Simulation summary

| Compound | Space group | Functional | Result |
|---|---|---|---|
| Ir1 Mg1 O6 Y2 | P2₁/c | r2SCAN | n(Y 4d) per atom summed over filled states 1.2; centroid of the occupied Y 4d PDOS (E_VBM = 0) -4.36 eV; n(Ir 5d) per atom summed over filled states 6.7; centroid of the occupied Ir 5d PDOS (E_VBM = 0) -3.53 eV; n(O 2p) per atom summed over filled states 5.0; centroid of the occupied O 2p PDOS (E_VBM = 0) -3.89 eV |
| Ca1 N2 Sn1 | I-42d | r2SCAN | n(Sn 5s) per atom summed over filled states 1.0; centroid of the occupied Sn 5s PDOS (E_VBM = 0) -8.04 eV; n(Sn 5p) per atom summed over filled states 1.2; centroid of the occupied Sn 5p PDOS (E_VBM = 0) -2.94 eV; n(N 2p) per atom summed over filled states 4.5; centroid of the occupied N 2p PDOS (E_VBM = 0) -1.82 eV |
| Pd1 Ti1 Zn1 | Ama2 | r2SCAN | n(Ti 3d) per atom summed over filled states 3.0; band center ε_3d − EF of occupied Ti states -1.97 eV; n(Pd 4d) per atom summed over filled states 9.3; band center ε_4d − EF of occupied Pd states -3.85 eV; n(Zn 3d) per atom summed over filled states 9.9; band center ε_3d − EF of occupied Zn states -7.71 eV |
| In3 Te1 | Pmmn | r²SCAN+rVV10 | n(In 5s) per atom summed over filled states 1.4; band center ε_5s − EF of occupied In states -4.44 eV; n(In 5p) per atom summed over filled states 1.5; n(Te 5s) per atom summed over filled states 1.8; band center ε_5s − EF of occupied Te states -11.19 eV; n(Te 5p) per atom summed over filled states 4.2 |
| Ag1 Ca1 Cu1 Y1 | F-43m | r2SCAN | n(Y 4d) per atom summed over filled states 2.4; band center ε_4d − EF of occupied Y states -1.62 eV; n(Cu 3d) per atom summed over filled states 9.8; band center ε_3d − EF of occupied Cu states -2.84 eV; n(Ag 4d) per atom summed over filled states 9.8; band center ε_4d − EF of occupied Ag states -5.25 eV |
| Ag1 Ba4 O12 Ta3 | Im-3m | r2SCAN | n(O 2p) per atom summed over filled states 5.0; centroid of the occupied O 2p PDOS (E_VBM = 0) -4.67 eV |
| Cl9 Mn2 Pd1 Tl3 | P-3m1 | r²SCAN+U+rVV10 | n(Tl 6s) per atom summed over filled states 2.0; centroid of the occupied Tl 6s PDOS (E_VBM = 0) -3.38 eV; n(Tl 6p) per atom summed over filled states 0.7; n(Mn 3d) per atom summed over filled states 5.2; centroid of the occupied Mn 3d PDOS (E_VBM = 0) -2.90 eV; n(Pd 4d) per atom summed over filled states 8.7 |
| Au1 Ni1 Ti1 | I4mm | r2SCAN | n(Ti 3d) per atom summed over filled states 2.9; band center ε_3d − EF of occupied Ti states -2.37 eV; n(Ni 3d) per atom summed over filled states 8.9; band center ε_3d − EF of occupied Ni states -1.89 eV; n(Au 5d) per atom summed over filled states 9.5; band center ε_5d − EF of occupied Au states -5.48 eV |
| Ba2Ag3AuGa4 | P-4m2 | r2SCAN | n(Ba 5p) per atom summed over filled states 6.0; band center ε_5p − EF of occupied Ba states -13.58 eV; n(Ag 4d) per atom summed over filled states 9.8; band center ε_4d − EF of occupied Ag states -5.14 eV; n(Au 5d) per atom summed over filled states 9.6; band center ε_5d − EF of occupied Au states -4.82 eV |
| Li3 S18 Sb11 | P1 | r²SCAN+rVV10 | n(Sb 5s) per atom summed over filled states 1.8; centroid of the occupied Sb 5s PDOS (E_VBM = 0) -8.27 eV; n(Sb 5p) per atom summed over filled states 2.4; n(S 3p) per atom summed over filled states 4.7; centroid of the occupied S 3p PDOS (E_VBM = 0) -2.72 eV |
| Ag14 In1 Sb1 | Amm2 | r2SCAN | n(Ag 4d) per atom summed over filled states 9.9; band center ε_4d − EF of occupied Ag states -4.84 eV; n(In 5s) per atom summed over filled states 1.4; band center ε_5s − EF of occupied In states -5.88 eV; n(In 5p) per atom summed over filled states 2.6; band center ε_5p − EF of occupied In states -3.67 eV |
| As1 Ba2 Pd6 Sb1 | R-3m | r2SCAN | n(Sb 5p) per atom summed over filled states 3.8; band center ε_5p − EF of occupied Sb states -3.48 eV; n(As 4s) per atom summed over filled states 1.5; band center ε_4s − EF of occupied As states -12.22 eV; n(As 4p) per atom summed over filled states 3.8; band center ε_4p − EF of occupied As states -4.06 eV |